DFT results

When GeSi5C5Sn (#156) (at 5 gigapascals) is calculated with rMS-RPBEl, the mean density of states in a window of roughly ±0.4 eV centred on EF is 0.113 states/eV per atom.

We ran SG4 on Hf5SnSe12 (F222) and found that its volume is 24.9 Å^3/atom.

We ran rVV10 on zinc tungstate (ZnWO4) (#15) and found that its formation enthalpy is -2.07 eV per atom. Experiment gives ZnWO4 (sanmartinite, P2/c) a formation enthalpy of -294.6 kcal/mol, or -2.129 eV/atom (298 K).

We ran PBEsol on TiWCu (#129) (remark: without LO-TO splitting) and found that its maximum zone-center phonon frequency (no LO-TO splitting) is 281 cm-1.

When Te4SbAs3I4 (#8) is calculated with r²SCAN+D3(BJ), the calculated density is 5.511 g/cc, the average nearest-neighbor distance is 2.844 angstrom, the lattice parameter a is 13.81 angstrom, the lattice constant b is 8.227 angstrom, the lattice parameter c is 9.866 angstrom and the lattice angle β of the conventional cell is 132.8 deg.

When CaSn2Bi (#123) is calculated with PBEsol, the min. optical phonon freq. at Γ (imag. as negative) is 59.99 cm-1.

We ran HISS on MgIrCu2 (P4/mmm) and found that its mean density of states in a window of roughly ±0.2 eV centred on EF is 0.398 states/eV per atom and its average Fermi velocity is 6.270 10⁵ m/s.

We ran r²SCAN+rVV10 on Cd4Se3Te (#166) and found that its volume is 23.8 Å^3/atom.

When Ga4AlInN4SbP (#8) is calculated with HSE06, the theoretical E_gap is 0.00 eV.

We ran r2SCAN on Ta3B4 (Immm) and found that its mean density of states in a window of roughly ±0.4 eV centred on EF is 0.256 states/eV per atom.

We ran MACE-MPA-0+D3(BJ) (machine-learned potential) on gadolinium vanadate (GdVO4) (#125) (-3% [110] uniaxial strain, lateral dimensions fixed) and found that its min. optical phonon freq. at Γ (imag. as negative) is 51.48 cm-1.

We ran EAM (force field) on TiCoNi (#74) (remark: doubtful: the cell and its end members may not have kept one structure) and found that its enthalpy of mixing ΔH_mix from the Fd-3m end members TiCo2 and TiNi2 is 0.122 meV per atom.

We ran PBEsol on Mg2GeSn (I4/mmm) and found that its theoretical E_gap is 0.00 eV.

When Ba2AuAs (R-3m) (on the lattice of Ba2AuP) is calculated with HSE06, the theoretical Eg (direct) is 1.079 eV.

When SnGe (#186) is calculated with r2SCAN, the ΔH_mix from the P63/mmc end members Ge and Sn is 29.93 meV per atom.

When Ca2SnGeP4 (I-4) is calculated with PBEsol, the min. optical phonon freq. at Γ (imag. as negative) is 59.21 cm-1.

When wurtzite ZnTe (P63mc) (+2.25% shear strain between [0001] and [1-100]) is calculated with r2SCAN, the average nearest-neighbor distance is 2.642 angstrom, the smallest first-neighbour distance of zinc is 2.640 angstrom and the maximum first-shell Zn–neighbour separation r_max is 2.654 angstrom.

We ran r²SCAN+D4 on In5P3Sb2 (#119) and found that its theoretical E_gap is 0.27 eV.

When Zn2AlGa3O8 (#166) is calculated with LDA (VWN), the theoretical Eg (direct) is 3.014 eV.

We ran LDA on MgCdSSe (P3m1) (at 2 GPa) and found that its volume is 23.7 Å^3/atom.

When SnSi5 (P3m1) is calculated with PBEsol, the G_VRH is 44.31 GPa, the polycrystalline Young's modulus (Hill) is 112.0 GPa, the elastic modulus C11 is 137.8 GPa, the elastic modulus C12 is 55.10 GPa, the elastic modulus C13 is 39.81 GPa and the elastic modulus C33 is 166.4 GPa.

When CsBrF2 (#58) (biaxially strained by +0.5% in the (010) plane) is calculated with r2SCAN, the ε(0) is 5.2.

We ran PET-OMat-S (machine-learned potential) on Ti4As5 (#87) and found that its min. optical phonon freq. at Γ (imag. as negative) is 98.50 cm-1.

We ran r2SCAN on NiCu3Ag2 (#164) (+2% [0001] uniaxial strain, lateral dimensions fixed) and found that its min. optical phonon freq. at Γ (imag. as negative) is 43.47 cm-1.